Computed values

Compound & Space group & System & Functional & Result \\
\hline
Bi2RuScO6 & P4/mmm & - & r²SCAN & density of states within about 0.2 eV of the Fermi level 0.276 states/eV per atom; spin polarisation near the Fermi level -68.72 %; largest spin moment on one atom 1.068 μB \\
KInS2 & Pna21 & +2% biaxial strain in the (100) plane & PBEsol & calculated smallest direct gap 1.950 eV \\
Pb2SeTe & P3m1 & - & SG4 & volume 38.5 Å³/atom \\
C14H12O8S4 & P-1 & under biaxial strain of +1% in the (001) plane & rVV10 & calculated smallest direct gap 0.799 eV \\